First-principles data

Bis(ethylcyclopentadienyl)ruthenium adsorbed on a full inhibitor layer of FC6H4NH2 (bound by FC6H4NH2 → C6H5NF* + ½ H2; 2.5 per nm²) on bare Ru(0001) (1.57 nm² cell) was studied in transition-state theory on r2SCAN+rVV10 (remark: not checked against measurements; with estimated vibrations), where its activation energy for molecular desorption from the Arrhenius equation at 250 °C equals 0.77 eV, its log₁₀ of the Arrhenius prefactor for desorption of the intact molecule, in s⁻¹, at 250 °C equals 18.2, its log10[k_des,mol (s⁻¹)] at 150 °C equals 9.0, its log10[k_des,mol (s⁻¹)] at 250 °C equals 10.8 and its log10[k_des,mol (s⁻¹)] at 350 °C equals 12.0.
Dicarbonyl(cyclopentadienyl)cobalt adsorbed on a full inhibitor layer of acetic acid (bound by AcOH + OH* → C2H3O2* + H2O; 3.4 per nm²) on OH-terminated amorphous SiO2 (4.1 OH nm⁻²) (in-plane cell area 1.45 nm²) was studied in transition-state theory on optB88-vdW//r2SCAN+rVV10 (remark: not checked against measurements; one patch of a glass that a learned potential made; the slab has a lower form; with estimated vibrations), where its activation energy for molecular desorption from the Arrhenius equation at 250 °C equals 0.71 eV, its log10[k_des,mol (s⁻¹)] at 150 °C equals 8.7, its log10[k_des,mol (s⁻¹)] at 250 °C equals 10.4 and its log10[k_des,mol (s⁻¹)] at 350 °C equals 11.4.